Computed values

## RhCuCaO₄ (Imma, no. 74), (101)-oriented surface, Ca-terminated, with O beneath
r²SCAN results
work function: 3.4 eV

## InCo₂Pr (Pmma, no. 51), (101)-oriented surface, Pr-terminated, with Co beneath
r²SCAN results
work function: 2.8 eV

## Al₈YLa₃ (P3m1, no. 156), (10-11)-oriented surface, La-terminated, with LaAl beneath
r²SCAN results
work function: 2.6 eV

## InCo₂U₂ (P4/mbm, no. 127), (100)-oriented surface, U-terminated, with Co beneath
r²SCAN results
work function: 3.0 eV